Calculations on HfIr2Si2 (I4/mmm) with HSE06 yield a mean density of states in a window of roughly ±0.2 eV centred on EF of 0.266 states/eV per atom, a Hill-averaged shear modulus GH of 118.0 GPa, an aggregate Young's modulus Y (VRH) of 304.0 GPa, a stiffness matrix element C11 of 391.2 GPa, a stiffness matrix element C12 of 171.8 GPa and a stiffness matrix element C13 of 148.8 GPa. With OFR2, we obtain for InCuFeTi (F-43m) (remark: not the ground state) a mean density of states in a window of roughly ±0.2 eV centred on EF of 0.569 states/eV per atom, a mean Fermi velocity ⟨vF⟩ of 3.423 10⁵ m/s, a near-EF spin polarization of 13.54 % and a largest atomic spin magnetic moment of 1.904 μ_B. Calculations on AgPdLaMg (R3m) with WC yield a mean density of states in a window of roughly ±0.2 eV centred on EF of 0.583 states/eV per atom and a mean Fermi velocity ⟨vF⟩ of 5.122 10⁵ m/s. With WC, we obtain for Y2CuAl (P4/mmm) a mean density of states in a window of roughly ±0.2 eV centred on EF of 0.739 states/eV per atom and a mean Fermi velocity ⟨vF⟩ of 3.164 10⁵ m/s.